HSE06 hybrid DFT gives Ti2Os3P2 in R3m a lowest optical phonon at the zone centre (negative if imaginary) of 114.4 cm⁻¹.

PET-OMat-S (machine-learned potential) gives Pt5Al in P-62m a lowest optical phonon at the zone centre (negative if imaginary) of 36.85 cm⁻¹.

r2SCAN meta-GGA predicts that Na2CdSnTe4 in I-4 has a lowest optical phonon at the zone centre (negative if imaginary) of 29.04 cm⁻¹.

r2SCAN meta-GGA predicts that silicon ditelluride in I-42d has a lowest optical phonon at the zone centre (negative if imaginary) of 46.84 cm⁻¹, a mean lattice thermal conductivity at 300 K of 3.065 W/(m K), a lattice thermal conductivity across the c axis at 300 K of 2.816 W/(m K), a lattice thermal conductivity along the c axis at 300 K of 3.564 W/(m K) and a mean lattice thermal conductivity at 300 K with a single isotope of each element of 3.172 W/(m K).